First-principles data

crystal; system; method; remark; result
gallium zinc oxide (amorphous, 1 Ga per 5 Zn); "Zn atom (bonded to 3 O; to 4 O without the defect; 2.42 Å from the defect) at an O vacancy holding one H (charge +1; as H on metal; the missing O was bonded to 1 Ga and 2 Zn; nearest metals Ga at 1.8 Å, Zn at 1.9 Å, Zn at 2.4 Å, Zn at 3.3 Å and Zn at 3.6 Å)"; DFT (r2SCAN); "such values missed their lab check; a learned potential made the glass"; "quadrupole coupling C_Q of ⁶⁷Zn -58.7 MHz; field-gradient asymmetry η 0.26"
gallium zinc oxide (amorphous, 2 Ga per 1 Zn); Zn atom (bonded to 4 O at 1.90 to 2.00 Å), defect-free, quenched sample 4; DFT (r2SCAN); "such values missed their lab check; a learned potential made the glass"; "quadrupole coupling C_Q of ⁶⁷Zn 16.6 MHz; field-gradient asymmetry η 0.47"
gallium zinc oxide (amorphous, 1 Ga per 2 Zn); "Zn atom (bonded to 5 O; to 4 O without the defect; 2.53 Å from the defect) at interstitial H (charge +1; as a hydroxyl; nearest metals Ga at 2.2 Å, Ga at 2.4 Å, Zn at 2.5 Å, Zn at 2.7 Å and Zn at 2.9 Å)"; HSE06 on r2SCAN geometries; "such values missed their lab check; a learned potential made the glass"; quadrupole coupling C_Q of ⁶⁷Zn -20.4 MHz
indium zinc oxide (amorphous, 1 In per 5 Zn); "Zn atom (bonded to 4 O; 2.40 Å from the defect) at interstitial H (charge +1; as a hydroxyl; nearest metals Zn at 2.3 Å, Zn at 2.4 Å, Zn at 2.6 Å, Zn at 2.7 Å and Zn at 2.8 Å)"; HSE06 on r2SCAN geometries; "such values missed their lab check; a learned potential made the glass; includes a lasting rearrangement of the glass"; quadrupole coupling C_Q of ⁶⁷Zn -20.4 MHz